First-principles data

We ran HSE06 hybrid DFT on GeSi2O6 [C2/c, monoclinic] and found that its mean atomic volume is 14.9 A^3/atom.
When Be16InGe15As32 [P-4, tetragonal] is calculated with r²SCANh, the mean atomic volume is 19.8 A^3/atom.
We ran r2SCAN meta-GGA on La2SbN [P21/m, monoclinic] and found that its mean atomic volume is 27.1 A^3/atom.
We ran r2SCAN meta-GGA on the manganese iron gallium oxide MnFeGaO4 [Imma, orthorhombic] and found that its mean atomic volume is 10.8 A^3/atom.
When the indium aluminum tantalum oxide InAl7Ta16O48 [Fmmm, orthorhombic] is calculated with r2SCAN meta-GGA, the mean atomic volume is 10.9 A^3/atom.
We ran r²SCAN+rVV10 on stannite-type Ag2ZnSnS4 and found that its mean atomic volume is 22.6 A^3/atom.
We ran r²SCAN+rVV10 on Rb2Pd3S4 [Fddd] and found that its mean atomic volume is 24.1 A^3/atom.
When MoTeSe [Pnma] is calculated with rev-vdW-DF2, the mean atomic volume is 23.3 A^3/atom.
We ran r²SCAN+rVV10 on intermetallic Hf5AgSn3 [P63/mcm, hexagonal] and found that its mean atomic volume is 20.8 A^3/atom.
We ran r2SCAN meta-GGA on Li2MnSiS4 [I-4, tetragonal] and found that its mean atomic volume is 20.0 A^3/atom.
When AgNb2Te4 [C2/m] is calculated with DFT (PBEsol), the mean atomic volume is 24.3 A^3/atom.
When Ag2CuPO4 [P1, triclinic] is calculated with PBE0, the mean atomic volume is 13.4 A^3/atom.
When intermetallic TiTaMo [I4mm, tetragonal] is calculated with r2SCAN meta-GGA, the mean atomic volume is 16.7 A^3/atom.
When Ag2CdSiSeS3 [Cm, monoclinic] is calculated with r2SCAN meta-GGA, the mean atomic volume is 23.0 A^3/atom.
We ran r²SCAN+rVV10 on the thallium copper selenide TlCu4Se3 [P4/mmm, tetragonal] and found that its mean atomic volume is 18.9 A^3/atom.
We ran r2SCAN meta-GGA on the aluminum hafnium nitride AlHf3N2 [P63/mmc, hexagonal] and found that its mean atomic volume is 14.2 A^3/atom.